Computed values

Q: What does HSEsol give for Sc on Hf's site next to interstitial Li in monoclinic HfO2 [P21/c] (in its lowest form at each charge) (remark: the supercell may bias an open shell's anisotropy; not checked against measurements)?
A: The ∂E^f/∂ε$_{biax}$, (001) plane, tensile ε > 0, q = +1, E$_{F}$ = VBM is -21 meV/% and the dE^f/dε under [100] uniaxial tension, charge state +1, E$_{F}$ = E$_{V}$ is -8 meV/%.

Task: estimate the DD-r²SCAN result for F on O's site next to Ti on Mg's site in MgO [Fm-3m] (in its lowest form at each charge) (remark: the pair may not be bound; the supercell may bias an open shell's anisotropy; not checked against measurements).
Answer: biaxial strain coefficient of the defect formation energy ((001) plane, tensile positive), lowest value over all orientations, charge state +2, Fermi energy at the valence-band edge -112 meV/%, maximum dE_f/dε over defect orientations for biaxial tensile strain in the (001) plane, q = +2, E$_{F}$ at the VBM -80 meV/%, minimum ∂E$_{form}$/∂ε over orientations, uniaxial tension along [110] with lateral relaxation, charge state +2, Fermi level at E$_{v}$ -53 meV/% and strain coefficient of the formation energy (tension positive) for uniaxial loading along [110] with free lateral relaxation, most positive over orientations, charge +2, Fermi level at E$_{V}$ -38 meV/%

Q: What does DD-r²SCAN give for N on O's site next to interstitial Li in alpha-quartz SiO2 [P3221] (in its lowest form at each charge) (remark: the supercell may bias an open shell's anisotropy; not checked against measurements)?
A: The ∂E^f/∂ε$_{biax}$, (001) plane, tensile ε > 0, q = +1, E$_{F}$ = VBM is -35 meV/%, the minimum ∂E$_{form}$/∂ε over orientations, uniaxial tension along [100] with lateral relaxation, charge state +1, Fermi level at E$_{v}$ is -30 meV/% and the strain coefficient of the formation energy (tension positive) for uniaxial loading along [100] with free lateral relaxation, most positive over orientations, charge +1, Fermi level at E$_{V}$ is -5 meV/%.

Q: What does DFT (r2SCAN) give for Zn on Al's site next to Zr on Al's site in α-Al2O3 [R-3c] (in its lowest form at each charge) (remark: the supercell may bias an open shell's anisotropy; not checked against measurements)?
A: The ∂E^f/∂ε$_{biax}$, (001) plane, tensile ε > 0, q = -1, E$_{F}$ = VBM is -562 meV/%, the minimum ∂E$_{form}$/∂ε over orientations, uniaxial tension along [100] with lateral relaxation, charge state -1, Fermi level at E$_{v}$ is -222 meV/% and the strain coefficient of the formation energy (tension positive) for uniaxial loading along [100] with free lateral relaxation, most positive over orientations, charge -1, Fermi level at E$_{V}$ is -184 meV/%.

Q: What does hybrid DFT (HSE06) give for a complex of strontium substituting for hafnium and tantalum substituting for hafnium (SrHf–TaHf) in Hf1 O4 Zr1 [#7] (ordered phase of the alloy, minimum-energy defect configuration at each q) (remark: the supercell may bias an open shell's anisotropy; not checked against measurements)?
A: The ∂E^f/∂ε$_{biax}$, (001) plane, tensile ε > 0, q = -2, E$_{F}$ = VBM is -215 meV/% and the dE^f/dε under [100] uniaxial tension, charge state -2, E$_{F}$ = E$_{V}$ is -15 meV/%.

Task: estimate the DD-r²SCAN result for a complex of iron substituting for gallium and zirconium substituting for gallium (FeGa–ZrGa) in β-Ga$_{2}$O$_{3}$ [#12] (lowest-energy configuration for each charge state) (remark: the supercell may bias an open shell's anisotropy; not checked against measurements).
Answer: strain derivative of the formation energy in charge state 0 under tensile biaxial strain in the (001) plane -206 meV/% and strain coefficient of the formation energy for uniaxial stress along [100], tension positive, charge state q = 0 -48 meV/%

Q: What does hybrid DFT (HSE06) give for an iron interstitial defect (Fe$_\text{i}$) in β-Si$_{3}$N$_{4}$ [#176] (lowest-energy configuration for each charge state) (remark: the supercell may bias an open shell's anisotropy; not checked against measurements)?
A: The strain derivative of the formation energy in charge state 0 under tensile biaxial strain in the (001) plane is 36 meV/% and the strain coefficient of the formation energy for uniaxial stress along [100], tension positive, charge state q = 0 is 10 meV/%.

Task: estimate the hybrid DFT (HSE06) result for a complex of zirconium substituting for yttrium and zirconium substituting for yttrium (ZrY–ZrY) in cubic Y$_{2}$O$_{3}$ (lowest-energy configuration for each charge state) (remark: the supercell may bias an open shell's anisotropy; not checked against measurements).
Answer: biaxial strain coefficient of the defect formation energy ((001) plane, tensile positive), lowest value over all orientations, charge state -1, Fermi energy at the valence-band edge 42 meV/%, maximum dE_f/dε over defect orientations for biaxial tensile strain in the (001) plane, q = -1, E$_{F}$ at the VBM 62 meV/%, minimum ∂E$_{form}$/∂ε over orientations, uniaxial tension along [110] with lateral relaxation, charge state -1, Fermi level at E$_{v}$ -17 meV/% and strain coefficient of the formation energy (tension positive) for uniaxial loading along [110] with free lateral relaxation, most positive over orientations, charge -1, Fermi level at E$_{V}$ 52 meV/%

Q: What does hybrid DFT (HSE06) give for N on O's site next to N on O's site in rutile GeO2 [P42/mnm] (in its lowest form at each charge) (remark: the supercell may bias an open shell's anisotropy; not checked against measurements)?
A: The strain derivative of the formation energy in charge state 0 under tensile biaxial strain in the (001) plane is -70 meV/%, the strain sensitivity of the defect formation energy under [100] uniaxial tensile stress, signed minimum over orientations (q = 0) is -22 meV/% and the strain sensitivity of the defect formation energy under [100] uniaxial tensile stress, signed maximum over orientations (q = 0) is -16 meV/%.

Task: estimate the DD-r²SCAN result for a complex of strontium substituting for zirconium and tantalum substituting for zirconium (SrZr–TaZr) in monoclinic ZrO$_{2}$ [#14] (lowest-energy configuration for each charge state) (remark: the supercell may bias an open shell's anisotropy; not checked against measurements).
Answer: ∂E^f/∂ε$_{biax}$, (001) plane, tensile ε > 0, q = -2, E$_{F}$ = VBM -266 meV/% and dE^f/dε under [100] uniaxial tension, charge state -2, E$_{F}$ = E$_{V}$ -142 meV/%

Task: estimate the hybrid DFT (HSE06) result for a complex of zinc substituting for tin and a hydrogen interstitial defect (Zn$_\text{Sn}$–H$_\text{i}$) in tetragonal rutile SnO$_{2}$ (lowest-energy configuration for each charge state) (remark: the supercell may bias an open shell's anisotropy; not checked against measurements).
Answer: strain derivative of the formation energy in charge state 0 under tensile biaxial strain in the (001) plane -95 meV/%, strain sensitivity of the defect formation energy under [100] uniaxial tensile stress, signed minimum over orientations (q = 0) -24 meV/% and strain sensitivity of the defect formation energy under [100] uniaxial tensile stress, signed maximum over orientations (q = 0) -15 meV/%

Task: estimate the DFT (r2SCAN) result for bismuth substituting for silicon (BiSi) in N2 O1 Si2 [#36] (lowest-energy configuration for each charge state) (remark: the supercell may bias an open shell's anisotropy; not checked against measurements).
Answer: strain derivative of the formation energy in charge state 0 under tensile biaxial strain in the (001) plane -233 meV/% and strain coefficient of the formation energy for uniaxial stress along [100], tension positive, charge state q = 0 -145 meV/%

Q: What does DD-r²SCAN give for a complex of hafnium substituting for lanthanum and strontium substituting for lanthanum (HfLa–SrLa) in hexagonal La$_{2}$O$_{3}$ (lowest-energy configuration for each charge state) (remark: the supercell may bias an open shell's anisotropy; unreliable, as a carrier is only weakly bound; not checked against measurements)?
A: The ∂E^f/∂ε$_{biax}$, (001) plane, tensile ε > 0, q = -1, E$_{F}$ = VBM is 71 meV/%, the minimum ∂E$_{form}$/∂ε over orientations, uniaxial tension along [100] with lateral relaxation, charge state -1, Fermi level at E$_{v}$ is 10 meV/% and the strain coefficient of the formation energy (tension positive) for uniaxial loading along [100] with free lateral relaxation, most positive over orientations, charge -1, Fermi level at E$_{V}$ is 17 meV/%.

Task: estimate the DD-r²SCAN result for a complex of phosphorus substituting for silicon and titanium substituting for hafnium (PSi–TiHf) in zircon-type HfSiO$_{4}$ (lowest-energy configuration for each charge state) (remark: the supercell may bias an open shell's anisotropy; not checked against measurements).
Answer: strain derivative of the formation energy in charge state 0 under tensile biaxial strain in the (001) plane 91 meV/%, strain sensitivity of the defect formation energy under [100] uniaxial tensile stress, signed minimum over orientations (q = 0) 26 meV/% and strain sensitivity of the defect formation energy under [100] uniaxial tensile stress, signed maximum over orientations (q = 0) 60 meV/%

Q: What does DFT (r2SCAN) give for a complex of zinc substituting for copper and a vacant oxygen site (ZnCu–VO) in Cu2 O1 [#224] (lowest-energy configuration for each charge state) (remark: the supercell may bias an open shell's anisotropy; not checked against measurements)?
A: The lower bound over defect orientations of the formation energy change per unit tensile biaxial strain in the (001) plane, defect charge 0 is 30 meV/%, the upper bound over defect orientations of the formation energy change per unit tensile biaxial strain in the (001) plane, defect charge 0 is 32 meV/%, the strain sensitivity of the defect formation energy under [110] uniaxial tensile stress, signed minimum over orientations (q = 0) is 4 meV/% and the strain sensitivity of the defect formation energy under [110] uniaxial tensile stress, signed maximum over orientations (q = 0) is 10 meV/%.

Task: estimate the DFT (r2SCAN) result for La on Ca's site next to Na on Ca's site in CaF2 [Fm-3m] (in its lowest form at each charge) (remark: the supercell may bias an open shell's anisotropy; not checked against measurements).
Answer: biaxial strain coefficient of the defect formation energy ((001) plane, tensile positive), lowest value over all orientations, charge state +1, Fermi energy at the valence-band edge -144 meV/%, maximum dE_f/dε over defect orientations for biaxial tensile strain in the (001) plane, q = +1, E$_{F}$ at the VBM -73 meV/%, minimum ∂E$_{form}$/∂ε over orientations, uniaxial tension along [110] with lateral relaxation, charge state +1, Fermi level at E$_{v}$ -39 meV/% and strain coefficient of the formation energy (tension positive) for uniaxial loading along [110] with free lateral relaxation, most positive over orientations, charge +1, Fermi level at E$_{V}$ -18 meV/%